First-principles data

| Crystal | Space group | Case | Method | Remark | Result |
|---|---|---|---|---|---|
| ScRh2Si | I4/mmm | - | GGA-PBEsol | - | D(E) averaged from about 0.2 eV below to about 0.2 eV above EF 0.280 states/eV per atom; Fermi-surface average of vF 6.513 10⁵ m/s |
| ZrMn2B2 | I4/mmm | (100) surface, 10.1 Å film | r²SCAN | - | D(E) averaged from about 0.2 eV below to about 0.2 eV above EF 0.516 states/eV per atom; degree of spin polarisation around EF -4.48 %; max. atomic spin moment ms 3.638 μB |
| BaIr | R-3m | (11-20) surface, 8.7 Å film | GGA-PBEsol | doubtful | D(E) averaged from about 0.2 eV below to about 0.2 eV above EF 0.958 states/eV per atom |
| YNi2CuGa4 | R-3m | (11-20) surface, 6.1 Å film | GGA-PBEsol | - | D(E) averaged from about 0.2 eV below to about 0.2 eV above EF 0.436 states/eV per atom |
| Al3 Fe1 Si2 Zr3 | P-62m | - | vdW-DF3-opt2 | - | D(E) averaged from about 0.2 eV below to about 0.2 eV above EF 0.674 states/eV per atom |
| CrNi5 | P4/mmm | (110) surface, 8.6 Å film | r²SCAN | - | D(E) averaged from about 0.2 eV below to about 0.2 eV above EF 1.209 states/eV per atom; degree of spin polarisation around EF -34.20 %; max. atomic spin moment ms 3.634 μB |
| Ag1 Co1 Hf4 | P4/mmm | (110) face, film 8.9 angstroms in thickness | r²SCAN | - | D(E) averaged from about 0.2 eV below to about 0.2 eV above EF 0.736 states/eV per atom; degree of spin polarisation around EF 5.40 %; max. atomic spin moment ms 1.218 μB |
| Ni2 Y1 Zn4 | P42/mnm | (001) face, film 10.1 angstroms in thickness | GGA-PBEsol | - | D(E) averaged from about 0.2 eV below to about 0.2 eV above EF 0.572 states/eV per atom |
| Al6 Au3 Co1 | P3m1 | (11-20) face, film 4.2 angstroms in thickness | DFT-LDA | - | D(E) averaged from about 0.2 eV below to about 0.2 eV above EF 0.516 states/eV per atom |
| In1 Rh1 Y1 | P-62m | (10-10) face, film 6.4 angstroms in thickness | DFT-LDA | doubtful | D(E) averaged from about 0.2 eV below to about 0.2 eV above EF 0.654 states/eV per atom |
| Au2 Bi2 In1 Sb1 | R3m | - | r²SCAN | - | D(E) averaged from about 0.2 eV below to about 0.2 eV above EF 0.468 states/eV per atom |
| Ta3W3Mo2 | Immm | (100) surface, 8.0 Å film | GGA-PBEsol | - | D(E) averaged from about 0.2 eV below to about 0.2 eV above EF 1.046 states/eV per atom |
| Ag1 Pd3 | Pm-3m | (111) face, film 11.3 angstroms in thickness | HSE | doubtful | D(E) averaged from about 0.2 eV below to about 0.2 eV above EF 0.721 states/eV per atom |
| In1 Pd2 | C2/m | (110) face, film 14.7 angstroms in thickness | r²SCAN | - | D(E) averaged from about 0.2 eV below to about 0.2 eV above EF 0.329 states/eV per atom |
| Se6 Ti2 V1 | C2/m | - | r2SCAN+D3(BJ) | - | D(E) averaged from about 0.2 eV below to about 0.2 eV above EF 0.385 states/eV per atom; degree of spin polarisation around EF 66.37 %; max. atomic spin moment ms 1.467 μB |
| MnB4 | - | (010) film, about 11 Å thick, with C for the outermost B | GGA-PBEsol | doubtful | D(E) averaged from about 0.2 eV below to about 0.2 eV above EF 0.302 states/eV per atom |